Calculated properties

Task: estimate the r2SCAN+rVV10 result for the reaction Nb-O + HF → Nb-F + H-O of one molecule with one Nb-O bond in Nb2O5 glass (at one 2 Å bond picked as typical, with the attacked Nb bonded to 6 O, and the leaving O to 2 Nb at an angle of 163° to the bond, with the molecule beside it, before it reacts) (remark: a learned potential made the glass; other bonds change too).
Answer: Bader charge of the attacked Nb 2.88 e, Bader charge of the leaving O -1.13 e, Bader charge of the molecule's F -0.80 e and Bader charge of the transferred H 0.73 e